Simulation summary

tetragonal Au2AgZn(110) slab [P4/mmm], 4.2 Å thick
functional: DFT (r2SCAN)
surface energy: 0.9 J/m²

rhombohedral CaRuGa2(11-20) slab [R-3m], 4.2 Å thick
functional: hybrid DFT (HSE06)
remark: doubtful: it includes the strain energy of another functional's geometry
surface energy: 1.0 J/m²

Nb2WTiO8 [Cmmm], (010) surface, 3.4 Å film
functional: DFT (r2SCAN)
surface energy: 1.2 J/m²

tetragonal La3Co2Si2N3(100) slab [I4/mmm], 7.5 Å thick
functional: DFT (r2SCAN)
surface energy: 1.7 J/m²

IrBiO4 [P21/c], (001) surface, 7.3 Å film
functional: DFT-PBEsol
surface energy: 0.8 J/m²

orthorhombic TaNb5Mo6(001) slab [Immm], 6.8 Å thick
functional: MACE-MPA-0 (machine-learned potential)
surface energy: 2.6 J/m²

monoclinic SrAgO2(110) slab [C2/m], 14.3 Å thick
functional: r2SCAN+rVV10
surface energy: 1.6 J/m²

tetragonal Ta2WO6(001) slab [P42/mnm], 8.5 Å thick
functional: DFT (r2SCAN)
surface energy: 2.0 J/m²